First-principles data

When orthorhombic NiSi4Ti3 (Pmc21) (under biaxial strain of +0.5% in the (001) plane) is calculated with PET-MAD-S 1.6 (machine-learned potential), the elastic strain energy is 0.507 meV atom⁻¹ and the average in-plane normal stress (+ tensile, − compressive) is 1.136 GPa.